Computed values

## monoclinic InGaZnO4 [P2/m], Al-F pair (Al_{Ga}–F_{i}), Ga and Zn ordered in rows, charge +2, spin 3/2, about C1 symmetry, nucleus: In with 6 O at 2.13 to 2.27 Å, 3.31 Å from the atom with the most spin
PBEsol on HSE06 geometries results
spin-up minus spin-down electron count in the atom's Voronoi cell: 0.000 electrons

## SiO2 (amorphous, 4.1 surface OH per nm²), Zr atom (in a molecule with no bond to the surface; bonded to 3 N and 5 C) of intact adsorbed ZrCp(NMe2)3, θ = 0.69 nm⁻²
r²SCAN ΔSCF on r²SCAN+rVV10 geometries results
remark: its lab check passed, but had no case like this; one small patch, and a learned potential made the glass; the surface is metastable, as it has a lower form; its calibration, in a metal, may not carry over; at best metastable, as a reacted form is lower; less sure for a transition metal in a compound
Zr 3d5/2 binding energy (referenced to the vacuum level of the adsorbate-free surface, calibrated to one measured line): 186.33 eV

## the transition state of the gas-phase insertion BCl3 + SiCl2 → BCl2SiCl3, singlet path
ωB97X-D3(BJ) results
bond-breaking B···Cl distance: 1.78 Å
MBO of the breaking B–Cl bond: 1.18
length of the developing boron–silicon bond: 2.65 Å
B–Si Mayer bond order (forming bond): 0.23
length of the developing silicon–chlorine bond: 2.89 Å
Si–Cl Mayer bond order (forming bond): 0.18

## free pair of neutral oxygen and lutetium atoms, most stable electronic state found, E = 0 for the dissociated atoms
scalar-relativistic Hartree-Fock results
remark: not checked against measurements
interatomic potential at 0.2 Å: 8983.0 eV
interatomic potential at 0.25 Å: 5470.7 eV
interatomic potential at 0.3 Å: 3551.6 eV
interatomic potential at 0.35 Å: 2375.2 eV
interatomic potential at 0.4 Å: 1628.7 eV
interatomic potential at 0.45 Å: 1149.6 eV

## hydroxylated (-111) face of monoclinic-phase HfO2 with singly coordinated OH at 2.3 nm⁻² and bridging OH at 2.3 nm⁻², band of the O-H stretch of OH bonded to Hf (one mode per cell) at the reacting site before the step O-H* + Hf(OMe)4 → O-Hf(OMe)3* + MeOH, 1.3 nm² per periodic cell
rev-vdW-DF2 results
average length of the stretching bonds: 0.972 Å

## dissociation of adsorbed HCOOH into adsorbed CHOH and O on O-precovered Mo(110) (10.7 O atoms per nm²), slab cell with a surface area of 1.12 nm²
optB88-vdW//rev-vdW-DF2 results
remark: the same calculation in rev-vdW-DF2 missed its lab check on clean surfaces' barriers; the layer has a lower arrangement that the search missed; the barrier may be far too high, as the path may not begin at the reactant's lowest pose; counts from the reactant's rearranged layer; the top may be too high, as its layer is in a higher form than the reactant's; any barrier to entering the layer is left out
transition-state energy referenced to the vapour-phase reactant: -0.02 eV

## the reaction Ru(PF2)* → Ru* + PF2* on Ru(0001)
rev-vdW-DF2 results
remark: this method missed its lab check; the saddle has no imaginary mode on a rigid slab
energy barrier for the surface reaction from the adsorbed initial state: 0.43 eV

## vacancy of O at the head-to-tail 90° domain wall on (101) in tetragonal PbTiO3, charge: +2, defect position (nonpolar parent cell): (0.5, 0, 0.5), domain-wall area per defect: 89 Å²
PBEsol on r²SCAN+rVV10 geometries results
remark: not checked against measurements; the periodic cell distorts the wall's potential step; uncorrected for its images' field, which can attract the wall; a lower bound
overall energy barrier for the domain wall to pass the defect, easier direction: 0.276 eV
highest overall energy barrier for domain-wall motion past the defect in the harder direction: 0.362 eV

## wurtzite GaN, Cu dopant on a Ga site (Cu_{Ga}), charge -1, spin 1/2, about Cs symmetry, nucleus: N with 3 Ga at 1.90 to 1.92 Å and 1 Cu at 2.04 Å, 2.04 Å from the atom with the most spin, mean of 2 alike
r²SCAN on HSE06 geometries results
quadrupolar coupling constant C_Q for nitrogen-14: -1.09 MHz
spin-up minus spin-down electron count in the atom's Voronoi cell: 0.045 electrons

## beta-Si3N4 (0001) with 6.0 OH and 6.0 NH groups per nm², reaction OH* + Hacac → acac* + H2O (Hacac = acetylacetone (enol)), in-plane cell area 1.50 nm²
r²SCAN+rVV10 results
remark: the slab has a lower form
Bader charge of the reacting Si atom at the transition state: 3.23 e
Bader charge of the reacting H atom at the transition state: 0.64 e

## bare TiN(100), reaction [C2H6N]* + Ru(PhEt)(Et-chd) → [C2H6N]Ru(PhEt)* + Et-chd (Ru(PhEt)(Et-chd) = (1-ethyl-1,4-cyclohexadiene)(ethylbenzene)ruthenium) at a full inhibitor layer of bis(dimethylamino)dimethylsilane (bound by SiMe2(NMe2)2 → SiC4H12N* + C2H6N*; 1.1 per nm²), 1.78 nm² cell
rev-vdW-DF2//r²SCAN+rVV10 results
remark: not checked against measurements; from a constrained structure, not a true saddle; its electronic state is in doubt
energy barrier with respect to the adsorbed state: 3.14 eV

## CCO(a) → C2(a) + O(a) on the Rh(111) facet
RPBE//rev-vdW-DF2 results
remark: not checked against measurements
reaction energy at infinite separation of the adsorbed species: 1.34 eV

## tetragonal (P42/nmc) Hf0.5Zr0.5O2 with Al on 6.25% of the cation sites and compensating vacancies on 1.56% of the O sites, clamped to the polar phase's (001) plane at -1% biaxial strain, in its own lowest orientation, one quasi-random Hf15Zr15Al2O63 cell
LDA results
remark: not checked against measurements
calculated band gap (counting any defect levels): 4.10 eV

## gaseous RuO2Br2, name: dibromodioxoruthenium
ωB97M-V//ωB97X-D3(BJ) results
energy change of the cation on relaxation from the neutral geometry: -0.20 eV
energy change on structural relaxation of the anion after vertical electron attachment: -0.40 eV

## reaction CCHCHCHC* → CHCHCHC* + C* on Si-terminated hexagonal MoSi2(10-11)
RPBE//rev-vdW-DF2 results
remark: not checked against measurements
reaction energy at infinite separation of the adsorbed species: 0.46 eV

## clean copper (111) surface, HfCl4 adsorbed on a full inhibitor layer of (dimethylamino)dimethyl(octyl)silane (bound by SiMe2(nOct)(NMe2) → SiC12H28N* + ½ H2; 1.3 per nm²), less one molecule per cell,, in-plane cell area 1.48 nm²
transition-state theory on rev-vdW-DF2//r²SCAN+rVV10 results
remark: not checked against measurements; with estimated vibrations
Arrhenius desorption activation energy of the intact molecule at 250 °C: 1.12 eV
log10 of the rate constant for non-dissociative desorption in s⁻¹ at 150 °C: 3.5
log10 of the rate constant for non-dissociative desorption in s⁻¹ at 250 °C: 6.0
log10 of the rate constant for non-dissociative desorption in s⁻¹ at 350 °C: 7.8

## amorphous InGaO_x (In/Ga = 1/5), Ga atom (bonded to 4 O; 3.69 Å from the defect) at an O vacancy holding two H (charge 0; as two H on metals; the missing O was bonded to 1 In and 3 Ga; nearest metals Ga at 2.1 Å, Ga at 2.1 Å, In at 2.3 Å, Ga at 2.8 Å and In at 3.5 Å)
r2SCAN results
remark: not checked against measurements; a learned potential made the glass; with the core hole its sign may differ
Ga 1s binding energy shift in the initial-state approximation, relative to the Ga mean in the pristine film: 0.01 eV
Ga 1s binding energy shift in the initial-state approximation, relative to the same atom without the defect: -0.16 eV

## Si-I, Mo at a substitutional site (Mo_{Si}), overall spin moment 2 μB when the defect charge is 0, 1 μB when it is -1
HSE06 + one-dimensional multiphonon theory results
remark: such values missed their lab check badly, and real capture can be far faster
direct MPE electron capture cross section at room temperature (initial charge 0): 1.3e-15 cm²
direct MPE electron capture cross section at 150 K (initial charge 0): 2.2e-15 cm²
direct MPE electron capture cross section at 450 K (initial charge 0): 9e-16 cm²
direct multiphonon electron capture coefficient at room temperature for the defect in charge state 0: 2.7e-08 cm³/s
thermal activation energy of σ_n near 300 K, electron capture at q = 0: -0.02 eV

## HCl adsorbed on the clean, buckled-dimer Ge(100)-p(2×2) surface, adsorbed without dissociation, 0.78/nm²
ωB97M-V//r²SCAN+rVV10 results
remark: the same calculation in r2SCAN+rVV10 missed its lab check; at best metastable, as a reacted form is lower in r2SCAN+rVV10
adsorption energy, defined as E(adsorbate/surface) − E(surface) − E(free adsorbate): -0.35 eV